Simulation summary

ordered Ge0.25Si0.75O2 (space group C2/m)
functional: rev-vdW-DF2
mean atomic volume: 8.4 Å³/atom